Within r2SCAN+rVV10, La4IrSe2S (#10) is found to have an average volume per atom of 27.5 A^3/atom.